r2SCAN+rVV10 run on durangite (NaAl(AsO4)F), (100) face finished: surface energy = 0.92 J/m^2
r2SCAN run on NdSbSe [Pnma], (111) face finished: surface energy = 0.66 J/m^2